PBE0 run on monoclinic HfZrO4 [Pc, No. 7], pair made of C incorporated on the O sublattice and La incorporated on the Zr sublattice, ordered alloy phase finished: Eb (positive if bound) for C(O)^{••} + La(Zr)′ → (C(O)–La(Zr))^{•} = 0.94 eV, Eb (positive if bound) for C(O)^{•} + La(Zr)′ → (C(O)–La(Zr))^{×} = 0.82 eV, Eb (positive if bound) for C(O)^{×} + La(Zr)′ → (C(O)–La(Zr))′ = 0.60 eV, Eb (positive if bound) for C(O)′′ + La(Zr)′ → (C(O)–La(Zr))′′′ = -0.87 eV
r2SCAN run on C15 TmIr2(100) surface, a half layer of Tm termination above 2 Ir finished: surface energy γ = 2.17 J/m2
r2SCAN run on monoclinic HfO2 [P21/c, No. 14], pair made of Ti incorporated on the Hf sublattice and Zr incorporated on the Hf sublattice finished: Eb (positive if bound) for Ti(Hf)^{×} + Zr(Hf)^{×} → (Ti(Hf)–Zr(Hf))^{×} = 0.01 eV, Eb (positive if bound) for Ti(Hf)′ + Zr(Hf)^{×} → (Ti(Hf)–Zr(Hf))′ = 0.03 eV, Eb (positive if bound) for Ti(Hf)′′ + Zr(Hf)^{×} → (Ti(Hf)–Zr(Hf))′′ = 0.07 eV
r2SCAN run on delafossite AgRhO2 [R-3m], (10-11) surface, ending in half a plane of Ag over O finished: vertical relaxation of surface silver (negative towards the centre of the slab) = -0.41 Å